LaCrOSe2 in C2/m, (010) surface, 3.9 Å film
functional: HSE06
largest on-site spin moment: 2.979 Bohr magnetons

SrMn$_{2}$F$_{6}$ in P-31m, trigonal
functional: HSE06
largest on-site spin moment: 4.471 Bohr magnetons

CaIrO3-type NaCoF$_{3}$, (110) facet, film thickness 8.5 Å
functional: HSE06
largest on-site spin moment: 2.729 Bohr magnetons

NaTiS2, (11-20) film, about 10 Å thick, with Li for the outermost Na
functional: r2SCAN
largest on-site spin moment: 0.725 Bohr magnetons